## Rb2AgBr3Cl [No. 38], neutral missing Cl atom, periodic cell with 28 atoms
MS-PBEl results
density of states N(E) averaged over approximately EF ± 0.4 eV: 0.325 states/eV per atom